{"formula": "gas-phase oxidative addition Pt(CH3)2(cod) + H2 → PtH2(CH3)2(cod)", "case": "cod: 1,5-cyclooctadiene", "xc": "ωB97M-V//ωB97X-D3(BJ)", "remark": "this method missed its lab check on activation energies", "activation enthalpy at 298 K (from separated reactants, singlet path) [kJ/mol]": 101.8}
{"formula": "CH2NCH adsorbed at the Ni-terminated (100) face of δ-Ni2Si, with axes b < a < c", "xc": "rev-vdW-DF2", "remark": "this method missed its lab check", "formation energy (against CH4(g), NH3(g) and H2(g)) [eV]": 2.89}
{"formula": "non-crystalline In–Ga–Zn oxide with [In]:[Ga]:[Zn] = 1:1:4", "case": "O atom (bonded to 1 Ga and 3 Zn; 3.04 Å from the defect) at an O vacancy (charge 0; the missing O was bonded to 1 Ga and 3 Zn; nearest metals Zn at 1.5 Å, Ga at 1.6 Å, Zn at 2.2 Å, Zn at 2.6 Å and Zn at 2.8 Å)", "xc": "r²SCAN", "remark": "such values missed their lab check; a learned potential made the glass; includes a lasting rearrangement of the glass", "quadrupole coupling C_Q of ¹⁷O [MHz]": -2.51, "field-gradient asymmetry η": 0.43}
{"formula": "Br in place of one Si atom 4.5 Å below the Si-terminated hexagonal MoSi2(10-11) surface", "xc": "rev-vdW-DF2", "remark": "this method missed its lab check on pure metals", "substitution energy (Br taken from gaseous HBr minus ½ H2, Si returned to solid Si) [eV]": 4.05}
{"formula": "clean Si(111)-2×2 with adatoms", "case": "reaction SiHCl3(g) → SiCl3* + H* (dissociative adsorption; SiCl3 goes to the Si rest atom and H to the Si adatom) at an adatom and the nearest rest atom (bare Si and bare Si), 1.54 nm² cell", "xc": "rev-vdW-DF2//r2SCAN+rVV10", "remark": "not checked against measurements", "adsorption energy before reaction (negative if bound) [eV]": -0.47, "reaction energy (from the separated reactants to the product) [eV]": -2.04}
{"formula": "gas-phase reaction SiMe(NMe2)3 + H2O → Si(NMe2)3(OH) + CH4", "xc": "ωB97M-V//PBE0-D3(BJ)", "remark": "not checked against measurements; the barrier from the reactants' complex may be much higher", "activation enthalpy at 298 K (one step, from separated reactants) [kJ/mol]": 195.1, "Gibbs energy of activation at 298 K and 1 bar (one step, from separated reactants) [kJ/mol]": 248, "Gibbs energy of activation at 500 K and 1 bar (one step, from separated reactants) [kJ/mol]": 283, "Gibbs energy of activation at 700 K and 1 bar (one step, from separated reactants) [kJ/mol]": 316}
{"formula": "filled skutterudite BaRu4Sb12", "case": "relaxed using the r2SCAN functional", "xc": "r2SCAN+SOC", "mean Fermi velocity [×10⁵ m/s]": 2.80}
{"formula": "germanium-doped R3m InGaZnO4 with a dopant concentration of 1.4×10²¹ cm⁻³ (11.1% of the gallium sites)", "case": "host crystal with unmixed Ga and Zn layers at its undoped r2SCAN lattice constants, regularly spaced neutral dopants, without spin-orbit effects", "xc": "LAK on r2SCAN geometries", "remark": "not checked against measurements", "dopant scattering potential for electrons (rms matrix element times cell volume, between states 0.73 Å⁻¹ apart and 1.51 eV from the band edge) [eV Å³]": 52}